{"compound": "clean Rh(111)", "system": "surface Rh atom (bonded to 9 Rh, and to O of the adsorbate; 0.1 Å above the adsorbate-free surface's top heavy atom) beside reacted AlMe2(OiPr) (split into C4H10AlO (on Rh) and CH3 (on Rh)), coverage 1.01 per nm²", "method": "r2SCAN on r2SCAN+rVV10 geometries", "remark": "other products may be lower", "ground-state partial charge on Rh from Bader analysis [e]": 0.12, "final-state partial charge on Rh from Bader analysis, including the charge of the core hole [e]": -0.01}
{"compound": "CuAl2", "space_group": "No. 140", "system": "substitutional Rh on the Al site (Rh_{Al})", "method": "r²SCAN", "Rh Bader charge [e]": -1.51, "μ(Rh) [μ_B]": 0.0, "trace of the relaxation volume tensor [Å^3]": -4.6, "d_min(Rh-Al) [Å]": 2.46, "d_min(Rh-Cu) [Å]": 2.71}